tetragonal Ba2Nb5O9 (space group P4/mmm); r²SCAN; product of λ and the phonons' mean square energy 363 meV²; logarithmic mean energy of the phonons that couple in r2SCAN, with any correction for spin-orbit coupling 33.3 meV
tetragonal LaRhAl6 (space group P4/mmm); r²SCAN; product of λ and the phonons' mean square energy 184.9 meV²; logarithmic mean energy of the phonons that couple in r2SCAN, with any correction for spin-orbit coupling 17.8 meV
Ni2Si (space group Pnma); r²SCAN; product of λ and the phonons' mean square energy 184 meV²; logarithmic mean energy of the phonons that couple in r2SCAN, with any correction for spin-orbit coupling 18.0 meV
TiGaAl2 (space group I4/mmm); r²SCAN; product of λ and the phonons' mean square energy 169 meV²; logarithmic mean energy of the phonons that couple in r2SCAN, with any correction for spin-orbit coupling 26.0 meV